First-principles data

## SnS-type SnGeSe2 monolayer with upper Ge–Se and lower Sn–Se sublayers, uncharged 180° domain wall, started on a row with a lower metal, two walls per 6 cells
r2SCAN+rVV10 results
remark: not checked against measurements; the wall may be at a saddle, and functionals differ widely
domain wall formation energy (< 0 when stripe domains are lower in energy): 107.06 meV/Å
maximum polar displacement within a domain as a fraction of the single-domain value: 0.97

## uncharged 180° domain wall in an NbOI2-type monolayer of NbOClBr (Cl above, Br below), started within a pair of chains, two walls per 4 cells
r2SCAN+rVV10 results
remark: not checked against measurements; the wall may be at a saddle, and functionals differ widely
domain wall formation energy (< 0 when stripe domains are lower in energy): 0.93 meV/Å
wall width from the steepest gradient between rows: 3.1 Å
maximum polar displacement within a domain as a fraction of the single-domain value: 1